Calculated properties

Q: What does r²SCAN+rVV10 give for N-adsorbed Mo(211) (θ = 4.1 N/nm², initially adsorbate-free surface) (0.97 nm² supercell) (remark: a rebuilt layer, which a real surface needn't reach; r2SCAN+rVV10's magnetism here may be an artefact)?
A: The number of broken back bonds per cell is 4.

Q: What does r²SCAN+rVV10 give for Si(111)(2×2) + 10.4 H/nm², adsorbed on the bare adatom–rest-atom surface (1.53 nm² supercell) (remark: a rebuilt layer, which a real surface needn't reach)?
A: The number of broken back bonds per cell is 10.

Q: What does r²SCAN+rVV10 give for RuAl(110) + 12.0 Cl/nm² (adsorbed on the bare surface) (1.00 nm² supercell) (remark: a rebuilt layer, which a real surface needn't reach; r2SCAN+rVV10's magnetism here may be an artefact)?
A: The number of broken back bonds per cell is 24.

Q: What does r²SCAN+rVV10 give for Ge(111), with one H on each top Ge atom, after adsorbing 21.7 O per nm² (1.25 nm² cell) (remark: a rebuilt layer, which a real surface needn't reach)?
A: The number of broken back bonds per cell is 24.